When ordered In<sub>0.75</sub>Ga<sub>0.125</sub>Al<sub>0.125</sub>N (P3m1, no. 156) ((0001) biaxial strain, ε = +2.4%) is calculated with GGA-PBEsol, the average volume per atom is 14.6 Å^3/atom.
When InC<sub>4</sub>S<sub>2</sub>F<sub>2</sub> (P-1, no. 2) is calculated with vdW-DF-C09 (remark: doubtful: it includes the strain energy of another functional's geometry), the enthalpy of formation is -0.31 eV atom⁻¹.
When Cu3NbS4 (P-43m) (on the lattice of Cu3VS4) is calculated with evGW@r²SCAN (remark: doubtful: the step to a band edge, which was taken from another method's bands, may not hold here), the calculated band gap is 2.81 eV.
When Pb3S2Te (Immm) is calculated with HSE06 hybrid DFT, the calculated lowest direct band-gap energy E<sub>dir</sub> is 0.721 eV.
When Cu<sub>4</sub>SnSb (P4mm, no. 99) is calculated with DFT-LDA, the enthalpy of formation is -0.01 eV atom⁻¹.
We ran PET-MAD-S 1.6 (machine-learned potential) on TiSiC2 (P-4m2) and found that its polycrystalline shear modulus in the Voigt-Reuss-Hill approximation is 81.89 GPa, its Young's modulus E in the Hill approximation is 214.8 GPa, its c<sub>11</sub> is 359.4 GPa, its c<sub>12</sub> is 71.15 GPa, its c<sub>13</sub> is 142.1 GPa and its c<sub>33</sub> is 276.3 GPa.
When SiMnSe<sub>4</sub> (C2/m, no. 12) ((100) biaxial strain, ε = -1%) is calculated with rVV10, the average volume per atom is 21.5 Å^3/atom.
We ran r2SCAN meta-GGA on Ta<sub>4</sub>Cr<sub>3</sub> (I4/mmm, no. 139) and found that its enthalpy of formation is 0.10 eV atom⁻¹.